Within r²SCAN ΔSCF on r²SCAN+rVV10 geometries, a surface O atom (bonded to H and Si; donating an H bond to O; 1.9 Å below the adsorbate-free surface's top heavy atom) beside reacted iPrOH (split into C3H7O (on Si) and H (on O)) on dehydrated amorphous SiO2 with strained, exposed Si sites and 1.4 free OH/nm² (coverage 0.69 per nm²) (remark: its lab check passed, but had no case like this; one small patch, and a learned potential made the glass; the surface is metastable, as it has a lower form; other products may be lower) is found to have a core-level O 1s binding energy (from the vacuum level of the adsorbate-free surface, calibrated to one measured line) of 537.83 eV, a core-level O 1s binding-energy shift (relative to the substrate's own line) of -0.34 eV, an initial-state part of the O 1s shift (relative to the substrate's own line) of -0.55 eV and a final-state (screening) part of the O 1s shift (relative to the substrate's own line) of 0.21 eV.
A surface O atom (bonded to 2 Hf, and to Al of the adsorbate; 0.1 Å above the adsorbate-free surface's top heavy atom; O-Hf 1.98 to 2.45 Å, O-adsorbate Al 1.78 Å) beside reacted AlMe3 (split into C2H6Al (on Hf and O) and CH3 (on Hf)) on clean (001) face of HfO2 in the monoclinic phase (coverage 0.95 per nm²) was studied in PBEsol ΔSCF on r²SCAN+rVV10 geometries (remark: its lab check passed, but had no case like this; the surface is metastable, as it has a lower form; other products may be lower), where its core-level O 1s binding energy (from the vacuum level of the adsorbate-free surface, calibrated to one measured line) equals 535.77 eV and its core-level O 1s binding-energy shift (relative to the substrate's own line) equals -0.41 eV.
Within HSE06 ΔSCF on r²SCAN+rVV10 geometries, a surface O atom (bonded to 3 Al; accepting an H bond from O; 2.9 Å below the adsorbate-free surface's top heavy atom) beside intact adsorbed AlHMe2 on amorphous Al2O3 with 7.2 OH per nm² (coverage 0.90 per nm²) (remark: its lab check passed, but had no case like this; one small patch, and a learned potential made the glass; the surface is metastable, as it has a lower form; a bond of the surface opens) is found to have a core-level O 1s binding energy (from the vacuum level of the adsorbate-free surface, calibrated to one measured line) of 535.85 eV and a core-level O 1s binding-energy shift (relative to the substrate's own line) of -0.14 eV.